| crystal | case | method | result |
|---|---|---|---|
| transition state (TS) of RhH(CO)$_{3}$ + N$_{2}$O → RhH(O)(CO)$_{3}$ + N$_{2}$, a gas-phase oxygen transfer | on the singlet surface | ωB97X-D3(BJ) | r_N–O (breaking bond) 1.68 Å; Mayer bond order for the N-O bond being cleaved 0.49; d(Rh–O) of the forming bond 2.19 Å; MBO(Rh···O) for the bond being formed 0.55 |
| transition state of the gas-phase oxygen transfer Cu(acac) + N2O → CuO(acac) + N2 | triplet path, step 2 of 2; acac: acetylacetonate | ωB97X-D3(BJ) | nitrogen–oxygen distance for the bond that the reaction cleaves 1.55 Å; bond order (Mayer) of the N–O bond broken on going from reactants to products 0.74; Cu–O separation for the bond created by the reaction 1.85 Å; MBO of the Cu–O bond that forms in the reaction 0.82 |